First-principles data

Formula & Symmetry & Theory & Remark & Result \\
\hline
tetragonal Mn4AlSnGe & I4/mmm & r²SCAN & - & E_form -0.12 eV/atom \\
tetragonal ZrTcO4 & I4_1md & r²SCAN & - & energy gain of the most stable spin configuration, collinear or otherwise, over ferromagnetic alignment 97 meV per magnetic atom \\
monoclinic Ba2SrFeN3 & P2_1/m & r²SCAN & - & volume per atom 20.2 Å^3/atom \\
orthorhombic Sc2GaO4 & Immm & r²SCAN & - & volume per atom 12.3 Å^3/atom \\
triclinic Li3Fe2(P2O7)2 & P1 & HSE & - & net magnetization 0.04 μ_B/atom \\
K2NiC25N(PF6)F4 & P1 & r²SCAN+rVV10 & - & bulk elastic modulus 80 GPa \\
Ba2Ca3O5 & P21/m & r²SCAN & - & volume per atom 16.4 Å^3/atom \\
Ti4Mo & I4/m & r²SCAN & the magnetic order is undecided & maximum magnetic moment on an individual atom 0.34 μ_B; saturation magnetization 0.00 T; Fermi-level spin polarization magnitude 0.00 %; energy change from FM to the most stable non-FM ordering -2 meV per magnetic atom \\